{"formula": "AlN(10-10), with one OH on each top Al and one H on each top N, after replacing 1.1 OH per nm² by Cl", "case": "reaction OH(surface) + HCl(g) → Cl(surface) + H2O(g), 0.93 nm² surface cell", "xc": "HSE06//r2SCAN+rVV10", "remark": "not checked against measurements; the starting surface has a lower form", "mean reaction energy (from zero up to this coverage) [eV]": -0.18}
{"formula": "rearranged form of amorphous HfO2 with F, after replacing 0.8 O per nm² by 2 F each", "case": "reaction O(surface) + 2 HF(g) → 2 F(surface) + H2O(g), 1.20 nm² cell", "xc": "RPBE//r2SCAN+rVV10", "remark": "not checked against measurements; one patch of a glass that a learned potential made", "mean reaction energy (from zero up to this coverage) [eV]": -0.67}
{"formula": "initially bare Cu(100), after adsorbing 3.9 H per nm²", "case": "reaction H(g) → H(surface), 1.01 nm² cell", "xc": "RPBE//r2SCAN+rVV10", "remark": "r2SCAN+rVV10 missed its lab check", "mean reaction energy (from zero up to this coverage) [eV]": -2.27}
{"formula": "rearranged form of bare β-Ga2O3(010), after replacing 0.7 O per nm² by S", "case": "reaction O(surface) + H2S(g) → S(surface) + H2O(g), 1.37 nm² cell", "xc": "HSE06//r2SCAN+rVV10", "remark": "not checked against measurements", "mean reaction energy (from zero up to this coverage) [eV]": -1.38}
{"formula": "initially clean amorphous InGaZnO4 with 1.7 O atoms per nm² each replaced by 2 Cl", "case": "reaction O(surface) + 2 HCl(g) → 2 Cl(surface) + H2O(g), 1.16 nm² surface cell", "xc": "HSE06//r2SCAN+rVV10", "remark": "not checked against measurements; one patch of a glass that a learned potential made", "mean reaction energy (from zero up to this coverage) [eV]": -2.65, "mean reaction energy (from 0.9 per nm² up to this coverage) [eV]": -2.49}
{"formula": "monolayer MoS2, after adsorbing 11.5 F per nm²", "case": "reaction 1/2 F2(g) → F(surface), 1.40 nm² cell", "xc": "rev-vdW-DF2//r2SCAN+rVV10", "remark": "not checked against measurements; a rebuilt layer, which a real surface needn't reach; its electronic state is in doubt", "mean reaction energy (from zero up to this coverage) [eV]": -1.89, "mean reaction energy (from 5.7 per nm² up to this coverage) [eV]": -1.99}
{"formula": "clean Pd(110) surface after uptake of 9.3 Cl atoms/nm²", "case": "reaction Cl(g) → Cl(surface), 0.86 nm² surface cell", "xc": "r2SCAN+rVV10", "remark": "this method missed its lab check; a rebuilt layer, which a real surface needn't reach; its electronic state is in doubt; r2SCAN+rVV10's magnetism here may be an artefact", "mean reaction energy (from zero up to this coverage) [eV]": -3.05}
{"formula": "clean Al(110) surface after uptake of 26.7 F atoms/nm²", "case": "reaction 1/2 F2(g) → F(surface), 0.90 nm² surface cell", "xc": "rev-vdW-DF2//r2SCAN+rVV10", "remark": "r2SCAN+rVV10 missed its lab check; a rebuilt layer, which a real surface needn't reach", "mean reaction energy (from zero up to this coverage) [eV]": -4.69, "mean reaction energy (from 17.8 per nm² up to this coverage) [eV]": -4.84}
{"formula": "clean RuAl(110) surface after uptake of 12.0 I atoms/nm²", "case": "reaction I(g) → I(surface), 1.00 nm² surface cell", "xc": "r2SCAN+rVV10", "remark": "this method missed its lab check; a rebuilt layer, which a real surface needn't reach; r2SCAN+rVV10's magnetism here may be an artefact", "mean reaction energy (from zero up to this coverage) [eV]": -2.39}
{"formula": "clean TiN(100) surface after uptake of 8.4 O atoms/nm²", "case": "reaction O(g) → O(surface), 0.71 nm² surface cell", "xc": "RPBE//r2SCAN+rVV10", "remark": "not checked against measurements; a rebuilt layer, which a real surface needn't reach; the slab may be too thin", "mean reaction energy (from zero up to this coverage) [eV]": -5.80}
{"formula": "initially bare Ru(0001), after adsorbing 7.9 O per nm²", "case": "reaction 1/2 O2(g) → O(surface), 0.76 nm² cell", "xc": "rev-vdW-DF2//r2SCAN+rVV10", "remark": "r2SCAN+rVV10 missed its lab check", "mean reaction energy (from zero up to this coverage) [eV]": -2.81, "mean reaction energy (from 5.3 per nm² up to this coverage) [eV]": -2.49}
{"formula": "clean Ir(111) surface after uptake of 5.2 Br atoms/nm²", "case": "reaction HBr(g) → Br(surface) + 1/2 H2(g), 0.76 nm² surface cell", "xc": "r2SCAN+rVV10", "remark": "this method missed its lab check", "mean reaction energy (from zero up to this coverage) [eV]": -1.47}
{"formula": "H-passivated Si(110) (one H per top Si atom) in which 0.8 H/nm² have been swapped for F", "case": "reaction H(surface) + 1/2 F2(g) → F(surface) + 1/2 H2(g), 1.25 nm² surface cell", "xc": "rev-vdW-DF2//r2SCAN+rVV10", "remark": "r2SCAN+rVV10 missed its lab check on metals", "mean reaction energy (from zero up to this coverage) [eV]": -3.70}
{"formula": "HCl-treated bixbyite Y2O3(111) (bare before treatment, 4.6 HCl/nm² adsorbed)", "case": "reaction HCl(g) → HCl(surface, split or whole), 1.94 nm² surface cell", "xc": "HSE06//r2SCAN+rVV10", "remark": "not checked against measurements; a rebuilt layer, which a real surface needn't reach", "mean reaction energy (from zero up to this coverage) [eV]": -2.27, "mean reaction energy (from 3.1 per nm² up to this coverage) [eV]": -1.68}
{"formula": "clean NiAl(110) surface after uptake of 8.7 H atoms/nm²", "case": "reaction H(g) → H(surface), 0.92 nm² surface cell", "xc": "r2SCAN+rVV10", "remark": "this method missed its lab check", "mean reaction energy (from zero up to this coverage) [eV]": -2.70}
{"formula": "rearranged form of bare β-Si3N4(0001), after replacing 2 N by 3 O at 5.3 places per nm²", "case": "reaction 2 N(surface) + 3/2 O2(g) → 3 O(surface) + N2(g), 1.50 nm² surface cell", "xc": "r2SCAN+rVV10", "remark": "not checked against measurements; a rebuilt layer, which a real surface needn't reach; its edge-sharing tetrahedra may be unusually reactive; the slab may be too thin", "mean reaction energy (from zero up to this coverage) [eV]": -10.76}
{"formula": "Cl/Si0.5Ge0.5(100)-(2×1) (one Cl per dimer atom) + 19.6 O(ads) per nm²", "case": "reaction O(g) → O(surface), 1.23 nm² surface cell", "xc": "r2SCAN+rVV10", "remark": "this method missed its lab check on metals; a rebuilt layer, which a real surface needn't reach; one random arrangement of the alloy", "mean reaction energy (from zero up to this coverage) [eV]": -6.76}
{"formula": "α-quartz SiO2(0001) surface bearing 9.7 geminal silanols per nm², with 0.7 OH per nm² then replaced by Cl", "case": "reaction OH(surface) + 1/2 Cl2(g) → Cl(surface) + 1/2 O2(g) + 1/2 H2(g), 1.44 nm² surface cell", "xc": "HSE06//r2SCAN+rVV10", "remark": "not checked against measurements", "mean reaction energy (from zero up to this coverage) [eV]": 2.14}
{"formula": "initially clean (100) surface of MgO after 2.8 O per nm² have each been replaced by 2 Cl", "case": "reaction O(surface) + Cl2(g) → 2 Cl(surface) + 1/2 O2(g), 1.41 nm² surface cell", "xc": "HSE06//r2SCAN+rVV10", "remark": "not checked against measurements; a rebuilt layer, which a real surface needn't reach", "mean reaction energy (from zero up to this coverage) [eV]": -0.40}
{"formula": "clean W(110) surface after uptake of 4.7 Cl atoms/nm²", "case": "reaction HCl(g) → Cl(surface) + 1/2 H2(g), 0.85 nm² surface cell", "xc": "rev-vdW-DF2//r2SCAN+rVV10", "remark": "r2SCAN+rVV10 missed its lab check", "mean reaction energy (from zero up to this coverage) [eV]": -1.96}
{"formula": "clean Ag(111) surface after uptake of 20.8 Cl atoms/nm²", "case": "reaction Cl(g) → Cl(surface), 0.86 nm² surface cell", "xc": "r2SCAN+rVV10", "remark": "this method missed its lab check; a rebuilt layer, which a real surface needn't reach", "mean reaction energy (from zero up to this coverage) [eV]": -2.72}
{"formula": "surface formed by adsorbing HF on bare GaAs(110) at an areal density of 4.4 nm⁻²", "case": "reaction HF(g) → HF(surface, split or whole), 1.35 nm² surface cell", "xc": "RPBE//r2SCAN+rVV10", "remark": "r2SCAN+rVV10 missed its lab check on metals", "mean reaction energy (from zero up to this coverage) [eV]": -0.61, "mean reaction energy (from 2.2 per nm² up to this coverage) [eV]": -0.65}
{"formula": "initially clean diamond(100)-(2×1) with symmetric dimers after adsorption of 7.9 F atoms per nm²", "case": "reaction 1/2 F2(g) → F(surface), 1.01 nm² surface cell", "xc": "RPBE//r2SCAN+rVV10", "remark": "r2SCAN+rVV10 missed its lab check on metals; r2SCAN+rVV10's magnetism here may be an artefact", "mean reaction energy (from zero up to this coverage) [eV]": -3.48, "mean reaction energy (from 4.0 per nm² up to this coverage) [eV]": -3.47}
{"formula": "La2O3 (0001) facet (hexagonal phase, hydroxylated with OH, rearranged) with Cl in place of OH at an areal density of 10.0 nm⁻²", "case": "reaction OH(surface) + 1/2 Cl2(g) → Cl(surface) + 1/2 O2(g) + 1/2 H2(g), 1.20 nm² surface cell", "xc": "HSE06//r2SCAN+rVV10", "remark": "not checked against measurements; a rebuilt layer, which a real surface needn't reach", "mean reaction energy (from zero up to this coverage) [eV]": 0.85}